KPaTeO₆ (space group P-31c) by HSE -> computed E_gap 4.5 eV
Na₄OAt₂ (space group I4/mmm) by r2SCAN+rVV10 -> electron effective mass m_n* (density of states) 0.23 m_e, CB effective density of states at 300 K 2.7e+18 cm^-3, energy separation to the next conduction band 1.85 eV, hole effective mass m_p* 5.3 m_e, DOS effective mass m*_DOS (holes) 7.2 m_e, hole effective density of states (Nv) at 300 K 4.9e+20 cm^-3
Nb₄C₂PS (space group P-6m2) by r²SCAN -> lightness in the CIE L*a*b* color space 75, CIE 1976 a* coordinate 1, CIELAB yellow-blue coordinate b* 4, C* (CIELAB color) 4
Y3ThP4 (space group Cmmm) by r²SCAN -> unscreened Drude plasma energy 3.85 eV, minimum unscreened plasma energy over polarizations 3.77 eV, lowest plasmon energy 1.13 eV, interband absorption onset energy 0.41 eV, width of the transparent window on the high-energy side of the plasmon 0.37 eV, solar absorptivity of the opaque material 63 %
Zr₅AuZn₄ (space group P4/mmm) by r²SCAN -> shortest Zr–Zn bond length 2.87 angstrom, shortest Zr–Au bond length 2.97 angstrom
Y₂ZnSi₂ (space group P4/mbm) by r²SCAN -> bulk elastic modulus 86 GPa
Eu2Pt2In (space group C2/c) by r²SCAN -> indium 5s occupation number per atom 1.1, indium 5s band centre (filled states only, Fermi level at zero) -6.00 eV, indium 5p occupation number per atom 2.1, indium 5p band centre (filled states only, Fermi level at zero) -2.61 eV
Ac₆TeO₁₂ (space group R-3) by r²SCAN -> energy spacing of the two uppermost valence bands 0.00 eV